According to r²SCAN, TaW5 [Cmmm] (at 3 GPa) has a maximum distance from W to its first-shell neighbors of 2.762 Å and a volume strain εV of -0.978 %.

According to r²SCAN, V4WRu [Cmmm] (-3% equibiaxial strain in (001)) has a maximum distance from W to its first-shell neighbors of 2.631 Å and a strain component in the direction normal to (001) of 2.781 %.

At the r²SCAN level, WAl2 [Cmcm] (at 6 GPa) shows a maximum distance from W to its first-shell neighbors of 3.076 Å and a volume strain εV of -3.257 %.

According to HSE, Cu6SnWSe4S4 [Imm2] (+2.4% equibiaxial strain in (010)) has a maximum distance from W to its first-shell neighbors of 2.876 Å and a strain component in the direction normal to (010) of -1.939 %.

At the r²SCAN level, NbW2Mo9 [Immm] shows a maximum distance from W to its first-shell neighbors of 2.752 Å.

According to r2SCAN+rVV10, ZrW2S5Se [Cm] (+0.75% biaxial strain in the (001) plane) has a maximum distance from W to its first-shell neighbors of 2.819 Å and a strain component in the direction normal to (001) of -0.414 %.

At the r²SCAN level, WPdPt [Cmcm] shows a maximum distance from W to its first-shell neighbors of 2.797 Å.

At the r2SCAN+D3(BJ) level, Ti2WMoS2Se6 [Pmm2] (+1% equibiaxial strain in (010)) shows a maximum distance from W to its first-shell neighbors of 2.538 Å and a strain component in the direction normal to (010) of -0.783 %.

At the r²SCAN level, W5Ag [Cmmm] (+2% biaxial strain in the (001) plane) shows a maximum distance from W to its first-shell neighbors of 3.308 Å and a strain component in the direction normal to (001) of -1.839 %.

According to r²SCAN, Ta3WCo2 [Fmm2] (+0.75% equibiaxial strain in (001)) has a maximum distance from W to its first-shell neighbors of 3.246 Å and a strain component in the direction normal to (001) of -0.779 %.